| formula | space group | method | energy of mixing from In4AlPAs4 and In4GaPAs4 in the R3m structure [meV/atom] |
|---|---|---|---|
| AlAs8GaIn8P2 | Pm | PBE | 0.474 |